Simulation summary

- tetragonal CoPd$_4$Cu in P4/mmm, no. 123: DFT-HSE06 calculated bandgap 0.00 eV
- Bi3O2S3 in I4/mmm: r²SCAN+rVV10 mean Bader charge on bismuth atoms 1.66 e, mean Bader charge on oxygen atoms -1.23 e, mean Bader charge on sulfur atoms -0.84 e